crystal & space group & case & method & remark & ⟨ε$_{⊥}$⟩ [%] \\
\hline
ordered Sc$_{0.5}$Al$_{0.5}$N & #123 & under uniaxial strain of +1.2% in the [110] direction & PBEsol & - & -0.277 \\
α-quartz SiO$_{2}$ & #152 & under uniaxial strain of +3.6% in the [0001] direction & PBEsol & doubtful & -0.101 \\
hcp Cd & P63/mmc & +1.6% uniaxial strain along [0001] & PBEsol & - & -0.134 \\
Al$_{3}$AsSb$_{2}$ & #156 & under uniaxial strain of +1.5% in the [0001] direction & PBEsol & - & -0.328 \\
HfSiC2 & P3m1 & -2.4% uniaxial strain along [1-100] & PBEsol & - & 0.748 \\